Computed values

crystal  space group  method  result
Ca3NiGa2  Pnma, #62  r2SCAN  cell volume per atom 25.1 Å3/atom
Ca5AlTi3NbSi5O25  P-1, #2  r2SCAN  formation energy -3.28 eV atom⁻¹